Calculated properties

Calculations on delta′-NbN [P6_3/mmc] with rev-vdW-DF2 (remark: not checked against measurements) yield a Gibbs formation energy at 200 °C under 1 bar N2, from solid Nb, harmonic phonons of -1.042 eV atom⁻¹, a Gibbs formation energy at 300 °C under 1 bar N2, from solid Nb, harmonic phonons of -0.991 eV atom⁻¹ and a Gibbs formation energy at 400 °C under 1 bar N2, from solid Nb, harmonic phonons of -0.940 eV atom⁻¹.

Calculations on MoH [P63/mmc] with RPBE//rev-vdW-DF2 (remark: not checked against measurements) yield a Gibbs formation energy at 200 °C under 1 bar H2, from solid Mo, harmonic phonons of 0.208 eV atom⁻¹, a Gibbs formation energy at 300 °C under 1 bar H2, from solid Mo, harmonic phonons of 0.241 eV atom⁻¹ and a Gibbs formation energy at 400 °C under 1 bar H2, from solid Mo, harmonic phonons of 0.273 eV atom⁻¹.

With optB88-vdW//rev-vdW-DF2, we obtain for Ti2C [Fd-3m] (remark: not checked against measurements) a free energy of formation at 200 °C from harmonic phonons of -0.686 eV atom⁻¹, a free energy of formation at 300 °C from harmonic phonons of -0.681 eV atom⁻¹ and a free energy of formation at 400 °C from harmonic phonons of -0.676 eV atom⁻¹.

Calculations on Hf7P4 [C2/m] with r2SCAN+rVV10//rev-vdW-DF2 (remark: not checked against measurements) yield a free energy of formation from the elements (solid Hf + black phosphorus) at 200 °C, harmonic approximation of -1.168 eV atom⁻¹, a free energy of formation from the elements (solid Hf + black phosphorus) at 300 °C, harmonic approximation of -1.163 eV atom⁻¹ and a free energy of formation from the elements (solid Hf + black phosphorus) at 400 °C, harmonic approximation of -1.158 eV atom⁻¹.